Calculated properties

| Compound | Method | Remark | Result |
|---|---|---|---|
| amorphous Si oxynitride with 12% N | r²SCAN+rVV10 | a learned potential made the glass | density ρ 2.327 g/cc; modulus of elasticity in tension 87.6 GPa; average cation CN 3.98; average bond length d<sub>avg</sub> 1.637 angstrom; formation energy per atom (E<sub>form</sub>) -2.68 eV atom⁻¹ |
| glassy Ge<sub>0.47</sub>Sb<sub>0.23</sub>Se<sub>0.3</sub> | r²SCAN+rVV10 | a learned potential made the glass | density ρ 5.271 g/cc; modulus of elasticity in tension 40.2 GPa; mean coordination number 3.22; average bond length d<sub>avg</sub> 2.572 angstrom; formation energy per atom (E<sub>form</sub>) 0.00260 eV atom⁻¹ |
| glassy Zr<sub>0.5</sub>Ti<sub>0.36</sub>La<sub>0.14</sub>O<sub>1.93</sub> | r²SCAN+rVV10 | a learned potential made the glass | density ρ 5.124 g/cc; modulus of elasticity in tension 123 GPa; average cation CN 6.38; average bond length d<sub>avg</sub> 2.139 angstrom; formation energy per atom (E<sub>form</sub>) -3.58 eV atom⁻¹ |
| glassy Hf<sub>0.58</sub>Lu<sub>0.42</sub>O<sub>1.79</sub> | r²SCAN+rVV10 | a learned potential made the glass | density ρ 9.455 g/cc; modulus of elasticity in tension 142 GPa; average cation CN 6.32; average bond length d<sub>avg</sub> 2.163 angstrom; formation energy per atom (E<sub>form</sub>) -3.76 eV atom⁻¹ |
| non-crystalline Fe<sub>0.83</sub>P<sub>0.17</sub> | DFT-r2SCAN | a learned potential made the glass | density ρ 7.198 g/cc; mean coordination number 12.4; average bond length d<sub>avg</sub> 2.574 angstrom; formation energy per atom (E<sub>form</sub>) -0.0738 eV atom⁻¹ |
| glassy silicon yttrium oxynitride (Y/(Si+Y) = 0.25, N/(N+O) = 0.4) | r²SCAN+rVV10 | a learned potential made the glass | density ρ 3.391 g/cc; modulus of elasticity in tension 119 GPa; average cation CN 4.52; average bond length d<sub>avg</sub> 1.906 angstrom; formation energy per atom (E<sub>form</sub>) -2.37 eV atom⁻¹ |
| glassy Zn<sub>0.58</sub>In<sub>0.23</sub>W<sub>0.19</sub>O<sub>1.495</sub> | r²SCAN+rVV10 | a learned potential made the glass | density ρ 6.313 g/cc; modulus of elasticity in tension 83.2 GPa; average cation CN 4.79; average bond length d<sub>avg</sub> 2.010 angstrom; formation energy per atom (E<sub>form</sub>) -1.82 eV atom⁻¹ |
| glassy Ga–As–Se (10 at.% Ga, 40 at.% As and 50 at.% Se) | a learned potential | - | density ρ 4.427 g/cc; atomic density 34.88 atoms/nm³; mean coordination number 2.666 |
| glassy Si<sub>0.79</sub>Zr<sub>0.21</sub>O<sub>2</sub> | r²SCAN+rVV10 | a learned potential made the glass | density ρ 2.739 g/cc; modulus of elasticity in tension 69.1 GPa; average cation CN 4.29; average bond length d<sub>avg</sub> 1.730 angstrom; formation energy per atom (E<sub>form</sub>) -3.09 eV atom⁻¹ |
| amorphous Ge40Sb15S45 | a learned potential | - | density ρ 3.954 g/cc; atomic density 38.56 atoms/nm³; mean coordination number 2.962 |
| non-crystalline Fe<sub>0.74</sub>B<sub>0.1</sub>P<sub>0.16</sub> | DFT-r2SCAN | a learned potential made the glass | density ρ 7.059 g/cc; mean coordination number 12.0; average bond length d<sub>avg</sub> 2.502 angstrom; formation energy per atom (E<sub>form</sub>) -0.0912 eV atom⁻¹ |
| amorphous Ti58Ca24La12W6 | DFT-r2SCAN | a learned potential made the glass | density ρ 4.231 g/cc; mean coordination number 11.9; average bond length d<sub>avg</sub> 3.246 angstrom; formation energy per atom (E<sub>form</sub>) 0.264 eV atom⁻¹ |
| glassy Si<sub>0.37</sub>Mg<sub>0.36</sub>Al<sub>0.27</sub>O<sub>1.505</sub> | a learned potential | - | density ρ 2.645 g/cc; atomic density 79.01 atoms/nm³; average cation coordination 4.347 |
| glassy Si<sub>0.64</sub>Mg<sub>0.36</sub>O<sub>1.64</sub> | r²SCAN+rVV10 | a learned potential made the glass | density ρ 2.579 g/cc; modulus of elasticity in tension 82.2 GPa; average cation CN 4.24; average bond length d<sub>avg</sub> 1.784 angstrom; formation energy per atom (E<sub>form</sub>) -2.97 eV atom⁻¹ |
| glassy Sb<sub>0.4</sub>Se<sub>0.46</sub>S<sub>0.14</sub> | r²SCAN+rVV10 | a learned potential made the glass | density ρ 4.991 g/cc; modulus of elasticity in tension 19.3 GPa; mean coordination number 2.52; average bond length d<sub>avg</sub> 2.611 angstrom; formation energy per atom (E<sub>form</sub>) -0.206 eV atom⁻¹ |
| amorphous Ge27Sb26Sn15Se32 | r²SCAN+rVV10 | a learned potential made the glass | density ρ 5.528 g/cc; modulus of elasticity in tension 34.8 GPa; mean coordination number 3.19; average bond length d<sub>avg</sub> 2.681 angstrom; formation energy per atom (E<sub>form</sub>) -0.0745 eV atom⁻¹ |